DFT results

compound & case & functional & lowest optical phonon frequency at Γ (imaginary shown as negative) [cm^-1] \\
\hline
hcp magnesium & at a pressure of 1 GPa & DFT-LDA & 134.6 \\